First-principles data

At the DFT (r2SCAN) level, an O atom (bonded to 1 Ga and 3 Zn; 3.04 Å from the defect) at an O vacancy (charge 0; the missing O was bonded to 1 Ga and 3 Zn; nearest metals Zn at 1.5 Å, Ga at 1.6 Å, Zn at 2.2 Å, Zn at 2.6 Å and Zn at 2.8 Å) in amorphous InGaZnO_x (In/Ga/Zn molar ratio 1/1/4) (remark: such values missed their lab check; a learned potential made the glass; includes a lasting rearrangement of the glass) shows a ¹⁷O QCC (C_Q) of -2.51 MHz and an electric field gradient asymmetry parameter of 0.43. At the LAK on r²SCAN geometries level, an O atom (bonded to 3 In and 1 Ga; 3.75 Å from the defect) at interstitial H (charge +1; as a hydroxyl; nearest metals Ga at 2.4 Å, Zn at 2.6 Å, In at 2.7 Å, Ga at 2.8 Å and In at 2.9 Å) in amorphous InGaZnO_x (In/Ga/Zn molar ratio 2/2/1) (remark: such values missed their lab check; a learned potential made the glass) shows a ¹⁷O QCC (C_Q) of -1.97 MHz. At the LAK on r²SCAN geometries level, an O atom (bonded to 3 Ga at 1.85 to 1.93 Å) in amorphous gallium-zinc oxide (5:1 Ga:Zn) (quenched sample no. 1, free of defects) (remark: such values missed their lab check; a learned potential made the glass) shows a ¹⁷O QCC (C_Q) of 5.22 MHz. At the DFT (r2SCAN) level, an O atom (bonded to 3 In; 3.76 Å from the defect) at interstitial H (charge -1; as H on metal; nearest metals Zn at 1.7 Å, Ga at 1.7 Å, Zn at 2.3 Å, Zn at 2.7 Å and Ga at 3.1 Å) in amorphous InGaZnO_x (In/Ga/Zn molar ratio 4/1/1) (remark: such values missed their lab check; a learned potential made the glass; usually not the lowest form at this charge) shows a ¹⁷O QCC (C_Q) of 4.07 MHz and an electric field gradient asymmetry parameter of 0.76. According to HSE06 on r²SCAN geometries, an O atom (bonded to 1 In and 4 Zn at 2.04 to 2.45 Å) in amorphous In-Zn oxide (In:Zn = 1:3) (defect-free, quenched sample 2) (remark: such values missed their lab check; a learned potential made the glass) has a ¹⁷O QCC (C_Q) of -3.24 MHz. According to LAK on r²SCAN geometries, an O atom (bonded to 2 Ga and 2 Zn; 3.07 Å from the defect) at an O vacancy (charge 0; the missing O was bonded to 2 In and 1 Ga; nearest metals In at 1.7 Å, In at 2.3 Å, Ga at 2.4 Å, Ga at 3.1 Å and Zn at 3.5 Å) in amorphous InGaZnO_x (In/Ga/Zn molar ratio 3/1/2) (remark: such values missed their lab check; a learned potential made the glass; it may ionize in a larger cell) has a ¹⁷O QCC (C_Q) of -3.00 MHz. At the HSE06 on r²SCAN geometries level, an O atom (bonded to 1 In and 2 Ga; 3.44 Å from the defect) at an O vacancy holding one H (charge +1; as H on metal; the missing O was bonded to 1 Ga and 2 Zn; nearest metals Ga at 1.7 Å, Zn at 2.0 Å, Ga at 3.0 Å, Zn at 3.1 Å and Ga at 3.7 Å) in InGaZnO4 (amorphous, low density, 5.53 g/cm³) (remark: such values missed their lab check; a learned potential made the glass) shows a ¹⁷O QCC (C_Q) of 5.72 MHz. According to HSE06 on r²SCAN geometries, an O atom (bonded to 2 In and 1 Ga; 1.99 Å from the defect) at an O vacancy (charge +2; the missing O was bonded to 4 In; nearest metals In at 2.0 Å, In at 2.2 Å, In at 2.5 Å, Ga at 3.2 Å and In at 3.5 Å) in amorphous indium-gallium oxide (1:2 In:Ga) (remark: such values missed their lab check; a learned potential made the glass; includes a lasting rearrangement of the glass) has a ¹⁷O QCC (C_Q) of 5.03 MHz. At the DFT (r2SCAN) level, an O atom (bonded to 2 In and 2 Zn; 3.03 Å from the defect) at an O vacancy holding one H (charge -1; as H on metal; the missing O was bonded to 3 In and 1 Ga; nearest metals Ga at 2.3 Å, In at 2.3 Å, In at 2.4 Å, In at 2.5 Å and Zn at 3.1 Å) in amorphous In-Ga-Zn oxide (In:Ga:Zn = 1:2:1) (remark: such values missed their lab check; a learned potential made the glass; it may ionize in a larger cell; metals trap two of the electrons, and in HSE06 such forms are almost never as stable as charge +1; includes a lasting rearrangement of the glass) shows a ¹⁷O QCC (C_Q) of 2.10 MHz and an electric field gradient asymmetry parameter of 0.54. At the DFT (r2SCAN) level, an O atom (bonded to 1 Ga and 2 Zn at 1.83 to 1.98 Å) in amorphous In-Ga-Zn oxide (In:Ga:Zn = 1:1:2) (defect-free, quenched sample 2) (remark: such values missed their lab check; a learned potential made the glass) shows a ¹⁷O QCC (C_Q) of 4.19 MHz and an electric field gradient asymmetry parameter of 0.72. At the HSE06 on r²SCAN geometries level, an O atom (bonded to 1 In, 1 Ga and 2 Zn at 1.85 to 2.20 Å) in amorphous InGaZnO_x (In/Ga/Zn molar ratio 1/3/6) (quenched sample no. 2, free of defects) (remark: such values missed their lab check; a learned potential made the glass) shows a ¹⁷O QCC (C_Q) of -3.32 MHz. At the DFT (r2SCAN) level, an O atom (bonded to 1 In and 2 Ga at 1.86 to 2.15 Å) in amorphous indium-gallium oxide (1:1 In:Ga) (quenched sample no. 4, free of defects) (remark: such values missed their lab check; a learned potential made the glass) shows a ¹⁷O QCC (C_Q) of 4.19 MHz and an electric field gradient asymmetry parameter of 0.51.